{"compound": "Cs interstitial in a-Al2O3", "system": "charge state +1, averaged over the lowest-energy site in each cell", "method": "r2SCAN", "remark": "a learned potential made the glass", "Q_B(Cs) [e]": 0.82, "total spin magnetic moment [Bohr magnetons]": 0}
{"compound": "single Cs atom on suspended h-BN monolayer with a tetravacancy centred on one N whose 6 edge atoms are substituted by O", "system": "at its adsorption site", "method": "r2SCAN+rVV10", "Q_B(Cs) [e]": 0.54, "Hirshfeld magnetic moment of Cs [Bohr magnetons]": 0.45, "total spin magnetic moment [Bohr magnetons]": 1, "shortest Cs-O distance [angstrom]": 3.15, "shortest Cs-B distance [angstrom]": 3.51}
{"compound": "one Cs atom on free-standing monolayer 1H-WS2 with two neighbouring empty S columns", "system": "where it lands", "method": "r2SCAN+rVV10", "Q_B(Cs) [e]": 0.88, "Hirshfeld magnetic moment of Cs [Bohr magnetons]": 0.00, "total spin magnetic moment [Bohr magnetons]": 1, "shortest Cs-S distance [angstrom]": 3.64, "shortest Cs-W distance [angstrom]": 4.03}
{"compound": "one Cs atom on free-standing pristine graphene", "system": "where it lands", "method": "r2SCAN+rVV10", "Q_B(Cs) [e]": 0.90, "shortest Cs-C distance [angstrom]": 3.24}
{"compound": "extra Cs atom in fluorosilicate glass (SiOF) with 7% F", "system": "charge state q = +1, arithmetic mean over cells", "method": "r2SCAN", "remark": "the glass is a bond-switching model", "Bader charge of cesium (Cs) at the saddle point of the diffusion hop [e]": 0.92, "transition-state total magnetic moment for migration [Bohr magnetons]": 0, "distance between Cs and the closest neighboring atom in the activated state of migration [angstrom]": 2.74, "network deformation energy of the glass in the activated state of the diffusion hop [eV]": 1.13}